filled skutterudite CeFe4P12 [Im-3, no. 204]
functional: rVV10
isotropic shear modulus: 125 GPa
isotropic Young's modulus: 291 GPa
isotropic Poisson's ratio: 0.163
elastic constant C11: 321 GPa
elastic constant C12: 55.4 GPa
elastic constant C13: 55.4 GPa